Calculations on the Cd(B) defect in cubic BAs with HSE (remark: not converged with the cell's size; not checked against measurements) yield a 300 K emission peak width (FWHM) for capture of a CBM electron by the 0 charge state of 0.25 eV.
Calculations on α-Ga2O3 (R-3c) doped with Si on 1.56% of the Ga sites (6.5×10²⁰ cm⁻³) (periodic dopants in the neutral charge state, lattice vectors of the r2SCAN-relaxed undoped host, spin-orbit effects omitted) with TASK on r²SCAN geometries (remark: the same calculation in HSE06 missed its lab check) yield a theoretical Δ(EC − EV) of the pristine host with the same density n of jellium-compensated electrons of -0.018 eV, a conductivity effective mass of the undoped host with an equal electron concentration in jellium of 0.387 m_e and an unscreened plasma energy ħω_p of the undoped host at the same electron density in jellium of 1.52 eV.
With HSE, we obtain for a Ga vacancy near the interface of Al2O3 on In0.5Ga0.5As(110) (5.0 Å into the In0.5Ga0.5As from interface 1, the upper (110) face of In0.5Ga0.5As against Al2O3, at a site bonded to 4 As) (remark: one site in one model) a total spin magnetisation in charge state -3 of 0.00 μB and a shortest As···As separation across the vacancy, charge state -3 of 3.56 Å.
Calculations on gaseous Ir(NMe2)2 (name: bis(dimethylamido)iridium) with binary-encounter-Bethe (BEB) theory on G0W0 levels//ωB97X-D3(BJ) (remark: not checked against measurements) yield an electron-impact TICS at 50 eV of 25.1 Å², an electron-impact TICS at 70 eV of 26.1 Å², an electron-impact TICS at 100 eV of 25.1 Å², an electron-impact TICS at 200 eV of 19.8 Å², an electron-impact TICS at 500 eV of 11.6 Å² and an electron-impact TICS at 1000 eV of 6.99 Å².
Calculations on wurtzite GaN with Mg on 8.33% of the cation sites and Ti on 8.33% of the cation sites ((0001) film at 0% biaxial strain, one quasi-random Ga40Mg4Ti4N48 cell, uniform polarization reversal through the layered hexagonal structure) with DFT-LDA (remark: the same calculation in r2SCAN+rVV10 missed its lab check; real films switch at far lower fields) yield a homogeneous-switching coercive field from the path's steepest slope, forward of 36.0 MV/cm and an Ec,int from the path's maximum slope, backward direction of 34.3 MV/cm.
With HSE06 ΔSCF on r²SCAN geometries, we obtain for an O atom (neighbours Ga at 1.85 Å (which has 4 O), Ga at 1.92 Å (4 O), Zn at 1.95 Å (3 O); 1.98 Å from the defect) at an O vacancy (charge +2; the missing O was bonded to 2 Ga and 1 Zn; nearest metals Ga at 2.3 Å, Zn at 2.3 Å, Ga at 2.4 Å, Ga at 3.1 Å and Ga at 3.4 Å) in non-crystalline Ga-Zn oxide of metal composition Ga:Zn = 2:1 (remark: not checked against measurements; a learned potential made the glass; without the cell's charged background, about 0.2 eV higher per unit of positive charge) an O 1s binding energy relative to the average for oxygen in the defect-free film of 0.47 eV.
With HSE, we obtain for the Ar(i) defect in α-quartz GeO2 (P3121) a distance between Ar and its nearest neighbor O in the 0 charge state of 2.54 Å.
Calculations on the Vac(Si) defect in sinoite (Si2N2O) (lowest-energy configuration for each charge state) with r²SCAN (remark: a doubtful state; the supercell may bias an open shell's anisotropy; not checked against measurements) yield a sensitivity of the defect formation energy to biaxial tensile strain in the (001) plane, charge state +1, electron chemical potential at the VBM of 362 meV/% and a dE_f/dε (uniaxial stress ∥ [100], tensile ε > 0, q = +1, EF = E_VBM) of 42 meV/%.
With r²SCAN-D4//ωB97X-D3(BJ), we obtain for the gas-phase reaction MoO2Br2 + Si(OH)3(Si(OH)3) → MoO2(Si(OH)3)Br + SiBr(OH)3 (second reactant: a molecular model of an oxygen vacancy, which is an Si-Si bond; surface modeled: silica) (remark: not checked against measurements; a species has a lower, rearranged form) a H(products) − H(reactants) at 298 K of 17.8 kJ mol⁻¹.
With rev-vdW-DF2, we obtain for Ti(CH3)Cl3_ads → Ti(CH2)Cl3_ads + H_ads on aluminum-terminated Al3Ti(110) (remark: this method missed its lab check) an activation barrier relative to the adsorbed reactant of 1.31 eV and an ETS relative to the gas-phase reactant of -0.94 eV.
Calculations on the removal of one surface atom as SiCl4(g) on initially bare CoSi2(111), ending in a Si-Co-Si trilayer, after adsorbing 16.4 Cl per nm² (1.10 nm² cell) with RPBE//r²SCAN+rVV10 (remark: not checked against measurements; a rebuilt layer, which a real surface needn't reach; an upper bound; r2SCAN+rVV10's magnetism here may be an artefact) yield a removal energy at the easiest site found, with any ligands taken from the surface of -3.33 eV.
With B3LYP-D4/C-PCM with no outer waters, we obtain for aqueous [Hf(C6H5O3)(OH)5]²⁻ (octahedral, singlet, ligand bound by 1 phenolic O; ligand, in any protonation state: maltolate) a bond length Hf–O(phenolic) of 2.167 Å, a shortest distance from Hf to a coordinated hydroxide oxygen of 2.082 Å and a maximum Hf–OH bond distance of 2.124 Å.